Calculated properties

DFT-r2SCAN gives C_Si at the C core of the basal 90° Shockley partial in hexagonal silicon carbide (P6_3mc) (4H polytype, Burgers vector 1/3⟨1-100⟩, line along ⟨11-20⟩, glide plane (0001), core structure: glide set, with the double-period reconstruction, one defect per 12.3 Å of line) a distance from C to its nearest atom (at the core, charge 0) of 1.60 Å, a Löwdin charge of C (at the core, charge 0) of 0.10 e, a distance of its best site from the core's centre (charge 0) of 3.2 Å and an excess Voronoi volume of its best site in the clean core (charge 0) of -5.8 %.